DFT results

transition-state theory on optB88-vdW//r2SCAN+rVV10 (no better than guessing on published processes) predicts that the initial uptake of GeH4 with no inhibitor on Si(110), with one H on each top Si atom versus amorphous SiO2 with 4.1 OH per nm² (precursor supplied at 10 Pa) (remark: r2SCAN+rVV10 missed its lab check on sticking probabilities; first steps on ideal surfaces, not a film's selectivity; one patch of a glass that a learned potential made; the reference surface relaxed to a lower form; the slab has a lower form; this approach missed its lab check on selectivity; uptake on H-terminated Si(110) may be too high) has a log10 of the uptake rate on H-terminated Si(110) over that on SiO2 (400 °C) of -4.9, a log10 of the uptake rate on H-terminated Si(110) over that on SiO2 (500 °C) of -4.1 and a log10 of the uptake rate on H-terminated Si(110) over that on SiO2 (600 °C) of -3.5.